[HISS] C_Si defect near the polar-face SiO2/4H-SiC interface, distance from interface 1 0.8 Å, within 4H-SiC, (0001) Si-face in contact with SiO2 (remark: one site in one model; shallow levels aren't counted; includes a wider rearrangement of the stack): equilibrium defect charge at E_F − E_V = 0, referenced to the 4H-SiC valence band = 2 e, thermodynamically stable charge state with the Fermi level at the 4H-SiC CBM = -2 e